| Compound | Symmetry | System | Method | Remark | Result |
|---|---|---|---|---|---|
| trigonal GaBN₂ | P3m1, no. 156 | biaxially strained by -1% in the (0001) plane | MVS | - | orientationally averaged effective hole mass (harmonic average) 0.697 m₀ |
| trigonal In₂Al₂STe₃ | P3m1, no. 156 | biaxially strained by +1% in the (0001) plane | r2SCAN+D3(BJ) | - | orientationally averaged effective hole mass (harmonic average) 0.274 m₀; E_strained − E_unstrained 1.596 meV atom⁻¹; mean in-plane stress (negative in compression) 0.825 GPa |
| tetragonal Li₂SrGeSe₄ | I-42m, no. 121 | under 0.5 GPa pressure | PBEsol | - | orientationally averaged effective hole mass (harmonic average) 0.566 m₀; median energy of optical transitions 5.154 eV |
| triclinic C₃H₇NO₂ | P-1, no. 2 | under 2 GPa pressure | r2SCAN+D3(BJ) | doubtful: two programs disagree under rVV10 | orientationally averaged effective hole mass (harmonic average) 3.638 m₀ |
| Ba4Cu2S5O | C2/m | - | r2SCAN | doubtful | orientationally averaged effective hole mass (harmonic average) 0.216 m₀ |
| K3Nb2S11 | C2/c | - | PBEsol | doubtful | orientationally averaged effective hole mass (harmonic average) 6.099 m₀ |
| wurtzite AlAs | P6₃mc, no. 186 | - | PBEsol+D3 | - | orientationally averaged effective hole mass (harmonic average) 0.300 m₀ |
| monoclinic C₂₂H₁₂S₂ | P2₁, no. 4 | shear strain of +4.5% between the [010] and [100] directions | SCC-DFTB+LJ (tight binding) | doubtful: the cells may differ in a second way, such as a distortion that only some of them made, so their differences needn't come from the stated change | orientationally averaged effective hole mass (harmonic average) 3.478 m₀ |
| monoclinic C₁₀H₆Tl₂F₄N₄ | C2/m, no. 12 | under 2 GPa pressure | LDA | doubtful | orientationally averaged effective hole mass (harmonic average) 2.154 m₀ |
| tetragonal WO3 | P4/ncc | +3.6% uniaxial strain along [100] | PBEsol | doubtful | orientationally averaged effective hole mass (harmonic average) 1.607 m₀ |
| C6H5ClN2 | P-1 | - | EV93 | doubtful | orientationally averaged effective hole mass (harmonic average) 5.262 m₀ |
| SrMgSn2O6 | R3 | on the lattice of MgCdSn2O6 | MS1 | doubtful | orientationally averaged effective hole mass (harmonic average) 3.000 m₀ |
| rhombohedral BaAl₂HfO₆ | R-3, no. 148 | - | HSE06 | doubtful | orientationally averaged effective hole mass (harmonic average) 2.081 m₀ |
| orthorhombic Na₂SeO₄ | Cmcm, no. 63 | uniaxially strained by +0.75% along [010] | LDA | - | orientationally averaged effective hole mass (harmonic average) 3.073 m₀ |
| trigonal GaAl₂As₃ | P3m1, no. 156 | biaxially strained by +2.4% in the (0001) plane | MGGAC | - | orientationally averaged effective hole mass (harmonic average) 0.302 m₀ |
| triclinic C₂H₆N₁₀O₂ | P-1, no. 2 | biaxially strained by -1% in the (001) plane | r2SCAN+D4 | doubtful | orientationally averaged effective hole mass (harmonic average) 4.064 m₀ |
| orthorhombic PbPtO₃ | Cmcm, no. 63 | - | r2SCAN | - | orientationally averaged effective hole mass (harmonic average) 0.865 m₀; Hill shear modulus 50.94 GPa; Hill-averaged Young's modulus 134.4 GPa; shear sound speed (polycrystalline) 2.115 km s⁻¹; θD from the mean sound velocity 298.9 K |
| Ga2O3 | Pnma | +0.75% uniaxial strain along [100] | rev-vdW-DF2 | - | orientationally averaged effective hole mass (harmonic average) 3.113 m₀; E_strained − E_unstrained 0.455 meV atom⁻¹; applied uniaxial stress (σ > 0 for tension) 1.871 GPa |
| triclinic C₄H₈N₂O₂Se | P-1, no. 2 | under 1.5 GPa pressure | rVV10 | - | orientationally averaged effective hole mass (harmonic average) 2.834 m₀ |
| theta-Al₂O₃ | - | uniaxially strained by +3.6% along [100] | PBEsol | - | orientationally averaged effective hole mass (harmonic average) 4.050 m₀; E_strained − E_unstrained 6.908 meV atom⁻¹; applied uniaxial stress (σ > 0 for tension) 6.841 GPa |
| trigonal Hg₃Mg₅S₇Se | P3m1, no. 156 | biaxially strained by -1% in the (0001) plane | r2SCAN | - | orientationally averaged effective hole mass (harmonic average) 0.487 m₀; E_strained − E_unstrained 1.490 meV atom⁻¹; mean in-plane stress (negative in compression) -0.961 GPa |
| rhombohedral YAl₂CNO | R-3m, no. 166 | - | r2SCAN | - | orientationally averaged effective hole mass (harmonic average) 0.454 m₀ |
| N | P-1 | +1.5% uniaxial strain along [010], other dimensions held | GAM | doubtful | orientationally averaged effective hole mass (harmonic average) 5.167 m₀ |
| tetragonal In₄PAs₂Sb | I-4, no. 82 | - | mTASK | - | orientationally averaged effective hole mass (harmonic average) 0.106 m₀ |
| triclinic C₈H₆N₂O₂S₄ | P-1, no. 2 | under 3 GPa pressure | rVV10 | - | orientationally averaged effective hole mass (harmonic average) 0.481 m₀ |
| orthorhombic Ag₃AsS₄ | Pmn2₁, no. 31 | under 2 GPa pressure | PBEsol | doubtful | orientationally averaged effective hole mass (harmonic average) 1.127 m₀ |
| monoclinic CsBi₂NbSe₆ | C2/m, no. 12 | - | r2SCAN | doubtful | orientationally averaged effective hole mass (harmonic average) 0.556 m₀ |
| rhombohedral CIN | R3m, no. 160 | under 2 GPa pressure | r2SCAN+D3(BJ) | - | orientationally averaged effective hole mass (harmonic average) 2.588 m₀ |
| orthorhombic LaYO₃ | Imma, no. 74 | - | r2SCAN | - | orientationally averaged effective hole mass (harmonic average) 1.121 m₀ |
| Sr2UMgO6 | Fm-3m | - | PBEsol | - | orientationally averaged effective hole mass (harmonic average) 2.930 m₀; Hill shear modulus 58.52 GPa; Hill-averaged Young's modulus 151.0 GPa; elastic tensor component C11 206.6 GPa; elastic tensor component C12 76.95 GPa |
| monoclinic Al₄PAsSb₂ | Cm, no. 8 | uniaxially strained by +1.5% along [001] | r2SCAN | doubtful | orientationally averaged effective hole mass (harmonic average) 0.249 m₀ |
| CdPb4S4Se | R3m | - | r2SCAN | - | orientationally averaged effective hole mass (harmonic average) 0.249 m₀ |